Relaxed structures from a DFT study of Ru substituting for Al at the coincidence interface of NiAl(110) with bcc Ta(110)

They can include metastable forms and reference structures, such as a clean host or a free molecule. Learned potentials proposed many of the starting structures, and made any amorphous part.

A slab (Al47Ni48RuTa36), relaxed in r2SCAN with the first 21 atoms held:
132
Lattice="8.5906 0 0 2.8635 8.0993 0 0 0 36.48" pbc="T T F"
Ta 1.503 1.775 13.38
Ta 4.367 1.775 13.38
Ta 7.23 1.775 13.38
Ta 3.086 4.408 13.448
Ta 5.95 4.408 13.448
Ta 8.814 4.408 13.448
Ta 4.67 7.041 13.38
Ta 7.533 7.041 13.38
Ta 10.397 7.041 13.38
Ni 1.654 0.359 15.676
Ni 4.518 0.359 15.676
Ni 7.381 0.359 15.676
Al 3.048 2.416 15.734
Al 5.911 2.416 15.734
Al 8.775 2.416 15.734
Ni 1.654 4.408 15.704
Ni 4.518 4.408 15.704
Ni 7.382 4.408 15.704
Al 3.125 6.4 15.734
Al 5.989 6.4 15.734
Al 8.852 6.4 15.734
Ru 10.726 7.103 4.816
Ta 5.97 0.333 6.398
Ta 4.993 3.046 6.449
Ta 4.016 5.782 6.387
Ta 3.096 0.34 6.458
Ta 0.237 0.394 6.543
Ta 2.178 3.004 6.482
Ta 7.808 3.084 6.48
Ta 9.749 5.722 6.539
Ta 6.89 5.776 6.457
Ta 4.065 1.691 8.708
Ta 6.912 1.708 8.729
Ta 3.085 4.397 8.713
Ta 5.933 4.416 8.692
Ta 4.97 7.107 8.727
Ta 7.85 7.105 8.729
Ta 1.22 1.721 8.776
Ta 8.78 4.38 8.759
Ta 10.705 7.109 8.818
Ta 5.026 3.075 11.025
Ta 4.003 5.734 11.045
Ta 6.864 5.736 11.042
Ta 0.227 0.355 11.103
Ta 3.086 0.356 11.088
Ta 5.951 0.357 11.095
Ta 2.164 3.079 11.052
Ta 7.894 3.071 11.053
Ta 9.722 5.735 11.05
Al 0.223 0.359 17.73
Al 3.086 0.359 17.73
Al 5.95 0.358 17.73
Ni 1.645 2.361 17.747
Ni 4.508 2.36 17.748
Ni 7.371 2.36 17.745
Al 3.086 4.408 17.748
Al 5.95 4.408 17.748
Al 8.813 4.408 17.748
Ni 4.528 6.456 17.746
Ni 7.391 6.456 17.748
Ni 10.255 6.455 17.748
Ni 1.655 0.359 19.77
Ni 4.518 0.359 19.771
Ni 7.381 0.358 19.771
Al 3.084 2.384 19.771
Al 5.948 2.384 19.772
Al 8.809 2.384 19.77
Ni 1.654 4.409 19.773
Ni 4.519 4.408 19.772
Ni 7.38 4.409 19.772
Al 3.09 6.433 19.771
Al 5.952 6.434 19.772
Al 8.816 6.433 19.771
Al 0.223 0.359 21.799
Al 3.084 0.36 21.801
Al 5.952 0.359 21.801
Ni 1.653 2.382 21.791
Ni 4.518 2.377 21.794
Ni 7.382 2.38 21.796
Al 3.087 4.408 21.795
Al 5.95 4.409 21.796
Al 8.812 4.41 21.795
Ni 4.518 6.438 21.796
Ni 7.382 6.442 21.794
Ni 10.246 6.436 21.791
Ni 1.647 0.359 23.83
Ni 4.518 0.36 23.825
Ni 7.389 0.36 23.83
Al 3.08 2.381 23.822
Al 5.957 2.384 23.823
Al 8.812 2.386 23.823
Ni 1.654 4.409 23.816
Ni 4.516 4.403 23.818
Ni 7.384 4.416 23.818
Al 3.087 6.432 23.823
Al 5.943 6.434 23.823
Al 8.82 6.437 23.822
Ni 4.519 2.369 25.837
Al 3.087 4.404 25.835
Al 5.95 4.409 25.828
Al 8.813 4.415 25.835
Ni 7.381 6.449 25.837
Al 0.223 0.36 25.868
Al 3.065 0.359 25.852
Al 5.971 0.36 25.852
Ni 1.638 2.381 25.864
Ni 7.398 2.389 25.875
Ni 4.501 6.43 25.875
Ni 10.262 6.438 25.864
Ni 4.518 0.36 27.823
Al 3.095 2.387 27.847
Ni 1.654 4.41 27.825
Ni 4.52 4.411 27.835
Ni 7.38 4.408 27.835
Al 8.805 6.432 27.847
Ni 1.64 0.357 27.906
Ni 7.396 0.363 27.906
Al 5.938 2.386 27.851
Al 8.818 2.369 27.925
Al 3.082 6.45 27.925
Al 5.961 6.433 27.851
Ni 1.758 2.421 29.767
Ni 4.515 2.391 29.777
Ni 7.284 2.409 29.767
Ni 4.616 6.41 29.767
Ni 7.384 6.428 29.777
Ni 10.141 6.398 29.767
Al 3.107 0.362 29.948
Al 5.929 0.357 29.948
Al 3.093 4.431 29.951
Al 5.95 4.41 29.974
Al 8.806 4.388 29.951
